Computed values

[DFT-LDA] Mn3Fe4Co (space group C2/m), +2% uniaxial strain along [100]: density of electronic states g(E) within roughly 0.2 eV on either side of the Fermi level = 1.264 states/eV per atom, spin polarisation of the electronic states near the Fermi level = 36.76 %, largest local magnetic moment (spin contribution) = 2.181 Bohr magnetons